{"compound": "ZnW₂Ti₃", "system": "slab model of the (110) surface, ~9 Å thick, outermost Ti replaced by Hf", "method": "HSEsol", "calculated band gap [eV]": 0.0}
{"compound": "CdAg₂GeSe₃Te", "space_group": "Cm, monoclinic", "method": "HSE06", "calculated band gap [eV]": 0.7}
{"compound": "Y₂MgF₈", "space_group": "C2/m, monoclinic", "system": "(010) surface, film 10.5 angstroms in thickness", "method": "HSE06", "calculated band gap [eV]": 8.3}
{"compound": "pyrite-type lead dioxide", "space_group": "Pa3̄, cubic", "system": "(001) surface, film 8.1 angstroms in thickness", "method": "PBEsol+D3(BJ)", "calculated band gap [eV]": 0.3, "experiment": "bulk PbO2 (β, P42/mnm): optical gap = 1.7 eV"}
{"compound": "MgFr₂F₄", "space_group": "I4/mmm, tetragonal", "system": "(100) surface, film 4.2 angstroms in thickness", "method": "HSE06", "calculated band gap [eV]": 6.6}
{"compound": "Hg₄CdSe₃Te₂", "space_group": "Imm2, orthorhombic", "method": "PBEsol", "calculated band gap [eV]": 0.0}
{"compound": "CuMgCa", "space_group": "P6̄2m, hexagonal", "method": "HSE06", "calculated band gap [eV]": 0.0}
{"compound": "W3MoN4", "space_group": "Pmn21", "system": "(110) surface, 8.1 Å film", "method": "HISS", "calculated band gap [eV]": 0.0}
{"compound": "cesium calcium bromide", "space_group": "Cmcm, orthorhombic", "method": "HSE06", "calculated band gap [eV]": 5.6}
{"compound": "RhIrLa₂Mg₄", "space_group": "Amm2, orthorhombic", "system": "(010) surface, film 4.1 angstroms in thickness", "method": "HSE12s", "calculated band gap [eV]": 0.0}
{"compound": "La3RhAl3Sn2", "space_group": "P-62m", "system": "(10-10) surface, 19.3 Å film", "method": "HSE06", "calculated band gap [eV]": 0.0}
{"compound": "SnSi3O8", "space_group": "P3", "method": "HSE06", "calculated band gap [eV]": 5.5}
{"compound": "Ga₂Pd₃Mn", "space_group": "P4/mmm, tetragonal", "system": "(110) surface, film 4.4 angstroms in thickness", "method": "HSE06", "calculated band gap [eV]": 0.0}
{"compound": "Y₃Ca", "space_group": "P6̄m2, hexagonal", "system": "(112̄0) surface, film 7.2 angstroms in thickness", "method": "r2SCAN", "calculated band gap [eV]": 0.0}
{"compound": "AlGa₄N₃P₂", "space_group": "C2, monoclinic", "system": "(100) surface, film 11.5 angstroms in thickness", "method": "HISS", "calculated band gap [eV]": 1.4}
{"compound": "InAg", "space_group": "P2₁/m, monoclinic", "method": "HSE06", "calculated band gap [eV]": 0.0}
{"compound": "Zn₄Pt₅Fe", "space_group": "P4/mmm, tetragonal", "system": "(101) surface, film 11.1 angstroms in thickness", "method": "HSE12", "calculated band gap [eV]": 0.0}
{"compound": "Al₈RhIr₂", "space_group": "Immm, orthorhombic", "method": "HSE12s", "calculated band gap [eV]": 0.0}
{"compound": "Ti4FeNi", "space_group": "Cmmm", "system": "(010) surface, 14.3 Å film", "method": "HSE06", "calculated band gap [eV]": 0.0}
{"compound": "bismuth tantalate", "space_group": "Cm, monoclinic", "system": "(010) surface, film 3.9 angstroms in thickness", "method": "HSE06", "calculated band gap [eV]": 4.6, "experiment": "bulk BiTaO4 (phase not stated): band gap = 2.7 eV"}
{"compound": "low-cristobalite beryllium fluoride", "system": "(001) surface, film 9.9 angstroms in thickness", "method": "HSE06", "calculated band gap [eV]": 9.0}
{"compound": "AlAgZr", "space_group": "P6̄m2, hexagonal", "system": "(112̄0) surface, film 4.5 angstroms in thickness", "method": "HSE06", "calculated band gap [eV]": 0.0}
{"compound": "FeScC₂", "space_group": "P4/nmm, tetragonal", "method": "HSE06", "calculated band gap [eV]": 0.0}
{"compound": "BiSrO₃", "system": "slab model of the (112̄0) surface, about 12 Å thick, orientation given in the ordered crystal's axes, with sulfur in place of the outermost oxygen", "method": "HISS", "calculated band gap [eV]": 2.1}